When trigonal Ga6As5N in P31m, No. 157 is calculated with SOGGA, the formation energy is -0.26 eV per atom.
We ran SevenNet-0 (machine-learned potential) on monoclinic Tl2PbICl3 in Cm, No. 8 and found that its formation energy is -1.07 eV per atom.